First-principles data

Crystal, Space group, System, Theory, Remark, Result, experimental value
Zn3(AsO4)2, P-3, -, DFT (r2SCAN), -, magnetic moment per atom 0.0 μB per atom, -
(0001)-oriented HfP2S6 surface, "R3, no. 146", -, band alignment in G0W0 (on r2SCAN's bands), -, "E_vac − E_VBM (G0W0, lowest-energy surface) 7.55 eV; G0W0 electron affinity 4.36 eV", -
Ag3TeI, "R3, no. 146", -, hybrid DFT (HSE06), -, computed electronic band gap 1.6 eV, -
Pd2Pt5Rh2Te8, "Cm, no. 8", -, r2SCAN+rVV10, -, computed electronic band gap 0.0 eV, -
KBaCa2Sb2F, "P4/nmm, no. 129", -, DFT (r2SCAN), -, magnetic moment per atom 0.0 μB per atom, -
V5Sb4, "I4/m, no. 87", no spin, DFT (r2SCAN), -, ρ 7.37 g/cc; crystal binding energy relative to isolated atoms 3.89 eV/atom; electronic DOS g(E_F) 0.738 per eV per atom, -
K2Zn3S4, P-4m2, -, DFT (r2SCAN), -, ρ 3.40 g/cc; energy above the convex hull of competing phases 119 meV per atom; crystal binding energy relative to isolated atoms 3.02 eV/atom, -
Ca2PtAu, Fm-3m, (110) surface, DFT (r2SCAN), -, vacuum work function 2.8 eV, -
OsPtSi, "Pnma, no. 62", -, DFT (r2SCAN), -, magnetic moment per atom 0.0 μB per atom, -
Sr2ZnN2, I4/mmm, (110) surface, r2SCAN+rVV10, -, ionization potential (same functional as the slab calculation) 3.31 eV; χ (same functional as the slab calculation) 2.20 eV, -
layered perovskite Ca3Ti2O7, -, -, DFT (r2SCAN), -, ρ 3.81 g/cc; energy above the convex hull of competing phases 11 meV per atom; crystal binding energy relative to isolated atoms 6.36 eV/atom, density 3.75 g/cm³ (annealed at 1200 C)
TlPb2O2Br, "P4/nmm, no. 129", -, DFT (r2SCAN), -, clamped-ion permittivity ε_∞ computed with the r2SCAN functional 6.76, -
(1-10)-oriented Cs4LiSiO4 surface, "P-1, no. 2", -, DFT-PBE, -, vacuum work function 1.8 eV, -
KInClF3, "Cmcm, no. 63", -, "r2SCAN+rVV10, averaged at 300 K", -, average effective mass of holes 6.31 m₀, -
LaPa3As4, "Pm-3m, no. 221", -, DFT (r2SCAN), -, max. atomic moment 0.20 μB; μ_0M_s 0.04 T; abs(P(E_F)) 9 %; ferromagnetic stabilization energy relative to the lowest competing magnetic order 0.4 meV per magnetic atom, -
Na3Sc2O4F, "R-3m, no. 166", -, DFT (r2SCAN), -, V/N 12 Å3/atom, -
Cs2BeO2, "P2_1/c, no. 14", -, hybrid DFT (HSE06), -, "computed smallest direct band-gap energy E_g,dir 4.42 eV", -
Zr3AlN, "Cmcm, no. 63", -, DFT (r2SCAN), -, formation energy -1.1 eV/atom, -
Rh2InSn2, "P-3m1, no. 164", -, DFT (r2SCAN), -, formation energy -0.5 eV/atom, -
Zn4SiTe6, "C222, no. 21", -, r2SCAN+rVV10, -, ρ 5.48 g/cc; energy above the convex hull of competing phases 15 meV per atom; crystal binding energy relative to isolated atoms 2.81 eV/atom, -
dilute Sb in Ag (300 °C), -, -, PBEsol barriers and modes in the five-frequency model, -, base-10 logarithm of the solute diffusivity D in cm²/s -15.70, -
(001)-oriented LuTeBr surface, "Pmmn, no. 59", -, r2SCAN+D4, -, valence band maximum below the vacuum level 5.5 eV, -
TlCu3Se2, C2/m, "element: Cu, temperature: 600, vacancies: 0", "PET-MAD, by classical dynamics", an upper limit, "log₁₀ of the copper tracer diffusion coefficient D* (or its upper limit) in the pristine crystal at 600 K, from MD with a universal interatomic potential -6.63 cm²/s; decimal logarithm of the perfect-crystal copper-ion conductivity at 600 K (universal-potential molecular dynamics, estimate or upper limit) -1.42 S/cm", -
SiO2-STF at T = 309 K and P = 1.5 bar, -, -, PBE-D3(BJ), -, E − E_quartz 10.8 kJ/mol per T, -